First-principles data

compound & symmetry & case & method & remark & E$_{form}$ [eV per atom] \\
\hline
Zn$_{7}$S$_{5}$SeTe & R3m, No. 160 & - & PET-OMat-S (machine-learned potential) & - & -0.72 \\
Mo3Pt12Al & P4/mmm & - & OFR2 & doubtful: it includes the strain energy of another functional's geometry & -0.29 \\
Sn$_{2}$Zn$_{3}$Se$_{3}$Te$_{2}$ & R$\bar{3}$m, No. 166 & - & HSE06 hybrid DFT & doubtful: it includes the strain energy of another functional's geometry & -0.37 \\
TiFeN & P4/nmm & - & RPA@PBEsol & doubtful: it includes the strain energy of another functional's geometry & -1.07 \\
CrGa & P2$_{1}$3, No. 198 & - & RPA@PBEsol & not the ground state; doubtful: it includes the strain energy of another functional's geometry & 0.11 \\
Y$_{6}$MoO$_{12}$ & R$\bar{3}$, No. 148 & - & HSE06 hybrid DFT & - & -3.40 \\
Ge$_{2}$CuS$_{3}$ & P$\bar{3}$m1, No. 164 & - & WC & - & -0.26 \\
LaFeIrSi$_{2}$ & F222, No. 22 & ordered variant in F222 & OFR2 & doubtful: it includes the strain energy of another functional's geometry & -0.85 \\
IrCo$_{2}$Ni$_{2}$Al$_{5}$ & R3m, No. 160 & - & r2SCAN meta-GGA & doubtful: it includes the strain energy of another functional's geometry & -0.72 \\
Cs$_{2}$PbF$_{2}$I$_{4}$ & I4/mmm, No. 139 & - & DFT-LDA & doubtful: it includes the strain energy of another functional's geometry & -1.66 \\
Ta$_{2}$AlWN$_{2}$ & P2$_{1}$/m, No. 11 & - & SevenNet-0 (machine-learned potential) & - & -0.71 \\
Hf$_{2}$NbIn & Cmcm, No. 63 & - & DFT-LDA & doubtful: it includes the strain energy of another functional's geometry & -0.13 \\
Fe$_{3}$Co$_{4}$Sn & P4/mmm, No. 123 & - & TM & doubtful: it includes the strain energy of another functional's geometry & -0.11 \\
Sc$_{2}$Ir$_{2}$Zn & Immm, No. 71 & - & DFT (PBEsol) & - & -0.76 \\
WNbV$_{2}$C$_{3}$ & R3m, No. 160 & - & r²SCAN+SOC & doubtful: it includes the strain energy of another functional's geometry & -0.44 \\
La3Se2S & Immm & - & DFT (PBEsol) & - & -2.09 \\